Computed values

We ran r2SCAN on PuLiKO3 in P21/m and found that its effective DOS N_v (T = 300 K) is 2.2e+20 cm⁻³, its splitting between the top valence band and the next same-spin band is 0.22 eV and its energy separation between the spin-up and spin-down valence-band maxima is 2.19 eV.
When VNp2Cs2Se6 in C2/m is calculated with r2SCAN+rVV10, the effective DOS N_v (T = 300 K) is 4.9e+20 cm⁻³, the splitting between the top valence band and the next same-spin band is 0.04 eV and the energy separation between the spin-up and spin-down valence-band maxima is 1.10 eV.
We ran r2SCAN+rVV10 on Li2NpSnCl8 in P-1 and found that its effective DOS N_v (T = 300 K) is 3.7e+19 cm⁻³, its splitting between the top valence band and the next same-spin band is 0.55 eV and its energy separation between the spin-up and spin-down valence-band maxima is 0.20 eV.
We ran r2SCAN+rVV10 on Rb3Np3ZrSe8 in R-3m and found that its effective DOS N_v (T = 300 K) is 6.8e+19 cm⁻³, its splitting between the top valence band and the next same-spin band is 0.00 eV and its energy separation between the spin-up and spin-down valence-band maxima is 1.53 eV.
We ran r2SCAN on NpLiSb2O8 in Cmmm and found that its effective DOS N_v (T = 300 K) is 1.1e+20 cm⁻³, its splitting between the top valence band and the next same-spin band is 0.37 eV and its energy separation between the spin-up and spin-down valence-band maxima is 1.52 eV.
We ran r2SCAN+U on FeBaH2P3O11 in P1 and found that its effective DOS N_v (T = 300 K) is 3.8e+20 cm⁻³, its splitting between the top valence band and the next same-spin band is 0.11 eV and its energy separation between the spin-up and spin-down valence-band maxima is 0.11 eV.
We ran r2SCAN on TaP2O7 in P21 and found that its effective DOS N_v (T = 300 K) is 2.4e+20 cm⁻³ and its splitting between the top valence band and the next same-spin band is 0.01 eV.
When NiC4O4·6H2O in P21/c is calculated with r2SCAN+U+rVV10, the effective DOS N_v (T = 300 K) is 2.5e+20 cm⁻³, the splitting between the top valence band and the next same-spin band is 0.00 eV and the energy separation between the spin-up and spin-down valence-band maxima is 0.37 eV.
When Pu2CaSe4 in I-42d is calculated with r2SCAN, the effective DOS N_v (T = 300 K) is 4e+20 cm⁻³, the splitting between the top valence band and the next same-spin band is 0.00 eV and the energy separation between the spin-up and spin-down valence-band maxima is 0.64 eV.
When RuRhSr2O6 in R-3 is calculated with r2SCAN, the effective DOS N_v (T = 300 K) is 4e+19 cm⁻³, the splitting between the top valence band and the next same-spin band is 0.19 eV and the energy separation between the spin-up and spin-down valence-band maxima is 0.09 eV.
We ran r2SCAN+U+rVV10 on Mn2CsGeCl8 in P-3 and found that its effective DOS N_v (T = 300 K) is 8.6e+20 cm⁻³, its splitting between the top valence band and the next same-spin band is 0.90 eV and its energy separation between the spin-up and spin-down valence-band maxima is 0.58 eV.
When CrSrNaO4 in P21/m is calculated with r2SCAN+U, the effective DOS N_v (T = 300 K) is 5.4e+20 cm⁻³, the splitting between the top valence band and the next same-spin band is 0.00 eV and the energy separation between the spin-up and spin-down valence-band maxima is 2.14 eV.
When AgBi6O4(PO4)4 in P-1 is calculated with r2SCAN, the effective DOS N_v (T = 300 K) is 2.2e+20 cm⁻³, the splitting between the top valence band and the next same-spin band is 0.20 eV and the energy separation between the spin-up and spin-down valence-band maxima is 0.24 eV.
We ran r2SCAN+U+rVV10 on CsMgTiI6 in C2 and found that its effective DOS N_v (T = 300 K) is 2.7e+20 cm⁻³, its splitting between the top valence band and the next same-spin band is 0.37 eV and its energy separation between the spin-up and spin-down valence-band maxima is 0.38 eV.
When NiMg2O3 in P-3m1 is calculated with r2SCAN+U, the effective DOS N_v (T = 300 K) is 1.2e+20 cm⁻³, the splitting between the top valence band and the next same-spin band is 0.00 eV and the energy separation between the spin-up and spin-down valence-band maxima is 0.46 eV.
We ran r2SCAN on AgCu2F8 in I222 and found that its effective DOS N_v (T = 300 K) is 7.2e+20 cm⁻³, its splitting between the top valence band and the next same-spin band is 0.00 eV and its energy separation between the spin-up and spin-down valence-band maxima is 0.13 eV.
When MnCe2Tl2Se6 in C2/m is calculated with r2SCAN+rVV10, the effective DOS N_v (T = 300 K) is 2.4e+20 cm⁻³, the splitting between the top valence band and the next same-spin band is 0.00 eV and the energy separation between the spin-up and spin-down valence-band maxima is 0.18 eV.
When NpY2Li3Te6 in C2/m is calculated with r2SCAN+rVV10, the effective DOS N_v (T = 300 K) is 9.3e+18 cm⁻³, the splitting between the top valence band and the next same-spin band is 0.22 eV and the energy separation between the spin-up and spin-down valence-band maxima is 0.60 eV.
We ran r2SCAN+U on UK5Br8 in I-4 and found that its effective DOS N_v (T = 300 K) is 5.9e+20 cm⁻³, its splitting between the top valence band and the next same-spin band is 0.08 eV and its energy separation between the spin-up and spin-down valence-band maxima is 1.68 eV.
When BaMnS2O8 in P321 is calculated with r2SCAN+U, the effective DOS N_v (T = 300 K) is 1.7e+21 cm⁻³, the splitting between the top valence band and the next same-spin band is 0.00 eV and the energy separation between the spin-up and spin-down valence-band maxima is 0.90 eV.
When MgTiSnP3O12 in R3c is calculated with r2SCAN+U, the effective DOS N_v (T = 300 K) is 1e+21 cm⁻³, the splitting between the top valence band and the next same-spin band is 0.00 eV and the energy separation between the spin-up and spin-down valence-band maxima is 2.68 eV.
When CsCoSe2O8 in P-1 is calculated with r2SCAN+U, the effective DOS N_v (T = 300 K) is 4.5e+20 cm⁻³, the splitting between the top valence band and the next same-spin band is 0.00 eV and the energy separation between the spin-up and spin-down valence-band maxima is 0.02 eV.
We ran r2SCAN+rVV10 on Rb2MnSc2Se6 in C2/m and found that its effective DOS N_v (T = 300 K) is 1.9e+19 cm⁻³, its splitting between the top valence band and the next same-spin band is 0.00 eV and its energy separation between the spin-up and spin-down valence-band maxima is 0.09 eV.
We ran r2SCAN+U+rVV10 on InSn2VCl8 in P-1 and found that its effective DOS N_v (T = 300 K) is 2.8e+20 cm⁻³, its splitting between the top valence band and the next same-spin band is 0.15 eV and its energy separation between the spin-up and spin-down valence-band maxima is 0.16 eV.
We ran r2SCAN+U on CoNiY2O6 in R-3 and found that its effective DOS N_v (T = 300 K) is 5.2e+19 cm⁻³, its splitting between the top valence band and the next same-spin band is 0.16 eV and its energy separation between the spin-up and spin-down valence-band maxima is 0.75 eV.
When SrMnTi(PO4)3 in Cc is calculated with r2SCAN+U, the effective DOS N_v (T = 300 K) is 4.8e+19 cm⁻³, the splitting between the top valence band and the next same-spin band is 0.42 eV and the energy separation between the spin-up and spin-down valence-band maxima is 0.87 eV.
When Np3URb3S8 in R-3m is calculated with r2SCAN+rVV10, the effective DOS N_v (T = 300 K) is 6.2e+19 cm⁻³, the splitting between the top valence band and the next same-spin band is 0.00 eV and the energy separation between the spin-up and spin-down valence-band maxima is 2.25 eV.
When URb4Br7 in C2/m is calculated with r2SCAN+U, the effective DOS N_v (T = 300 K) is 4.3e+20 cm⁻³, the splitting between the top valence band and the next same-spin band is 0.00 eV and the energy separation between the spin-up and spin-down valence-band maxima is 2.10 eV.
When C20H20N2NiO10 in P-1 is calculated with r2SCAN+rVV10, the effective DOS N_v (T = 300 K) is 6.2e+20 cm⁻³, the splitting between the top valence band and the next same-spin band is 0.08 eV and the energy separation between the spin-up and spin-down valence-band maxima is 0.09 eV.
We ran r2SCAN on K2NiVS4 in Fddd and found that its effective DOS N_v (T = 300 K) is 2e+20 cm⁻³, its splitting between the top valence band and the next same-spin band is 0.00 eV and its energy separation between the spin-up and spin-down valence-band maxima is 0.32 eV.
When V6Fe4Cu3O24 in P1 is calculated with r2SCAN+U, the effective DOS N_v (T = 300 K) is 8.2e+20 cm⁻³, the splitting between the top valence band and the next same-spin band is 0.09 eV and the energy separation between the spin-up and spin-down valence-band maxima is 0.00 eV.
We ran r2SCAN+rVV10 on C10H10CuN6O6 in P-1 and found that its effective DOS N_v (T = 300 K) is 1e+21 cm⁻³, its splitting between the top valence band and the next same-spin band is 0.51 eV and its energy separation between the spin-up and spin-down valence-band maxima is 0.22 eV.